Simulation summary

r²SCAN predicts that Ca1 Ga2 Si2 Sr1 (P6_3/mmc) has an energy below which phonons contribute half of the electrical resistivity at 77 K of 7.1 meV.

r²SCAN gives Tm3Ni6Ga2 (Im-3m) an energy below which phonons contribute half of the electrical resistivity at 77 K of 14 meV.

r²SCAN predicts that La1 Pd9 Zr2 (P4/mmm) has an energy below which phonons contribute half of the electrical resistivity at 77 K of 15 meV.

r²SCAN gives GeP3 (R-3m) an energy below which phonons contribute half of the electrical resistivity at 77 K of 13 meV.

PBEsol + SOC gives Ca1 Ge3 Ir1 (I4mm) an energy below which phonons contribute half of the electrical resistivity at 77 K of 11 meV.

PBEsol + SOC predicts that Y2Au3GaAl4 (P-4m2) has an energy below which phonons contribute half of the electrical resistivity at 77 K of 8.7 meV.

r²SCAN gives C3 Ga1 Nb4 (P6_3/mmc) an energy below which phonons contribute half of the electrical resistivity at 77 K of 20 meV.

r²SCAN predicts that Cu1 Si1 (Immm) has an energy below which phonons contribute half of the electrical resistivity at 77 K of 14 meV.